KLiTe [Pnma]
functional: GGA-PBEsol
S-wave velocity of the polycrystalline material: 2.082 km s⁻¹
elastic-constant Debye temperature TD: 225.7 K